First-principles data

LDA predicts that rutile VO2 has a total magnetic moment per atom of 0.31 Bohr magnetons per atom.
HSE06 gives orthorhombic NiMnCo2B2 (Fmm2, no. 42) (+0.75% shear strain between [001] and [100]) a total magnetic moment per atom of 1.16 Bohr magnetons per atom.
HSE06 predicts that MgMn2Au2Sn (Imm2) (remark: not the ground state; doubtful: it relaxed to a cell whose proportions differ from the given one's by over 8%) has a total magnetic moment per atom of 1.55 Bohr magnetons per atom.
HSE06 gives monoclinic FeC2N2S2 (C2/m, no. 12) (+1.5% uniaxial strain along [100], other dimensions held) (remark: not the ground state) a total magnetic moment per atom of 0.57 Bohr magnetons per atom.
PBEsol predicts that cubic InCoNiSc (F-43m, no. 216) has a total magnetic moment per atom of 0.21 Bohr magnetons per atom.
TM predicts that trigonal VMgCaI6 (P312, no. 149) (+1% biaxial strain in the (0001) plane) has a total magnetic moment per atom of 0.33 Bohr magnetons per atom.
r²SCAN gives orthorhombic In3Rh4Pd2Gd3 (Imm2, no. 44) a total magnetic moment per atom of 1.80 Bohr magnetons per atom.
HSE06 predicts that Co2NiPt2Cu (I4/mmm) has a total magnetic moment per atom of 1.00 Bohr magnetons per atom.
MVS predicts that cubic NbFeF6 (Fm-3m, no. 225) (+1% biaxial strain in the (001) plane) has a total magnetic moment per atom of 0.38 Bohr magnetons per atom.
r2SCAN+rVV10 predicts that trigonal SnMo2S6 (P-3m1, no. 164) (on the lattice of Hf2SnS6) has a total magnetic moment per atom of 0.44 Bohr magnetons per atom.
PBEsol predicts that MnTlAl2 (I4/mmm) (remark: not the ground state) has a total magnetic moment per atom of 0.56 Bohr magnetons per atom.
DD-r2SCANH predicts that Ni3V2O8 (Cmce) has a total magnetic moment per atom of 0.46 Bohr magnetons per atom.
rev-vdW-DF2 gives orthorhombic CrVZr2Ge2 (Immm, no. 71) (remark: doubtful) a total magnetic moment per atom of 0.06 Bohr magnetons per atom.
PBEsol predicts that cubic NiIrBa2O6 (Fm-3m, no. 225) (remark: doubtful) has a total magnetic moment per atom of 0.49 Bohr magnetons per atom.
r²SCAN predicts that hexagonal ZnCoLa (P-6m2, no. 187) (on the lattice of LaIrZn) (remark: doubtful: the cells may be in different spin or electronic states, so their differences needn't come from the stated change) has a total magnetic moment per atom of 0.35 Bohr magnetons per atom.
r²SCAN predicts that rhombohedral NiCo3AgNb (R3m, no. 160) (+1.5% biaxial strain in the (0001) plane) has a total magnetic moment per atom of 0.71 Bohr magnetons per atom.
PBEsol gives orthorhombic SnMn2Sr2Ge (Imma, no. 74) (remark: not the ground state) a total magnetic moment per atom of 1.20 Bohr magnetons per atom.
AM05 gives rhombohedral RhBaCl6 (R-3m, no. 166) a total magnetic moment per atom of 0.07 Bohr magnetons per atom.
PBEsol predicts that hexagonal Ga2Ru3Sr (P6/mmm, no. 191) has a total magnetic moment per atom of 0.35 Bohr magnetons per atom.
HSE06 gives Y2MoO2 (I4/mmm) (remark: not the ground state) a total magnetic moment per atom of 0.80 Bohr magnetons per atom.
LAK predicts that L12 TiCo3 (Pm-3m) (+2.4% biaxial strain in the (110) plane) (remark: doubtful) has a total magnetic moment per atom of 0.71 Bohr magnetons per atom.
TM predicts that η-Mn3N2 has a total magnetic moment per atom of 0.00 Bohr magnetons per atom.
HSEsol gives monoclinic MoTeS4 (P2/m, no. 10) a total magnetic moment per atom of 0.33 Bohr magnetons per atom.
r²SCAN gives hexagonal VHf2C (P63/mmc, no. 194) a total magnetic moment per atom of 0.40 Bohr magnetons per atom.
optPBE-vdW predicts that rhombohedral Bi2CuRuO6 (R3, no. 146) (remark: not the ground state) has a total magnetic moment per atom of 0.29 Bohr magnetons per atom.
PBEsol gives tetragonal AuTiZr2N (P4/mmm, no. 123) a total magnetic moment per atom of 0.13 Bohr magnetons per atom.
HSE06 predicts that trigonal CuSrO6I (P312, no. 149) (+1.5% uniaxial strain along [1-100]) (remark: doubtful: two programs disagree under PBEsol) has a total magnetic moment per atom of 0.22 Bohr magnetons per atom.
WC predicts that CuKCs2F6 double perovskite (-2.4% biaxial strain in the (111) plane) has a total magnetic moment per atom of 0.20 Bohr magnetons per atom.
r2SCAN+SOC gives tetragonal Al5CoTaTi (P4/mmm, no. 123) (remark: not the ground state) a total magnetic moment per atom of 0.43 Bohr magnetons per atom.
r²SCAN gives monoclinic Co3Ru2 (C2/m, no. 12) a total magnetic moment per atom of 1.25 Bohr magnetons per atom.
mBJ predicts that trigonal MoSrF6 (P312, no. 149) has a total magnetic moment per atom of 0.25 Bohr magnetons per atom.
r²SCAN gives orthorhombic ZnNiSi (Pmmm, no. 47) (on the lattice of NiZnGa) a total magnetic moment per atom of 0.00 Bohr magnetons per atom.